Simulation summary

We ran r2SCAN+rVV10 on a surface Ru atom (bonded to H and 9 Ru; 1.2 Å below the adsorbate-free surface's top heavy atom) beside intact adsorbed SiH2(NHtBu)2 on Ru(0001) with a quarter monolayer of atomic oxygen adsorbed at hcp hollows in a (2×2) arrangement (areal coverage of 0.57 per square nanometer) (remark: at best metastable, as a reacted form is lower) and found that its bond length d(Ru-H) is 1.75 angstrom, its Ru-Ru bond length (min) is 2.58 angstrom and its d_max(Ru–Ru) is 2.73 angstrom.